- ilmenite-type LiNbO$_{3}$ (R$\bar{3}$), (10$\bar{1}$1) slab, film thickness 8.7 Å: rev-vdW-DF2 ionization potential (IP) 7.61 eV